According to ωB97M-V//r2SCAN+rVV10, SiCl4 adsorbed on amorphous HfO2 with 6.7 OH per nm² (coverage 0.84 per nm², intact) (remark: not checked against measurements; one small patch, and a learned potential made the glass; at best metastable, as a reacted form is lower in r2SCAN+rVV10) has an adsorption energy (negative if bound) of -1.53 eV.
At the transition-state theory with Eckart tunneling on PBE0-D3(BJ)//ωB97X-D3(BJ) level, the reaction of BCl<sub>3</sub> with SiH<sub>2</sub>Cl<sub>2</sub> to form BCl<sub>2</sub>SiHCl<sub>2</sub> and HCl in the gas phase (remark: not checked against measurements) shows a log10 of the high-pressure-limit rate constant (cm³ molecule⁻¹ s⁻¹) at 100 °C of -36.7, a log10 of the high-pressure-limit rate constant (cm³ molecule⁻¹ s⁻¹) at 200 °C of -31.9, a log10 of the high-pressure-limit rate constant (cm³ molecule⁻¹ s⁻¹) at 300 °C of -28.8 and a log10 of the high-pressure-limit rate constant (cm³ molecule⁻¹ s⁻¹) at 400 °C of -26.6.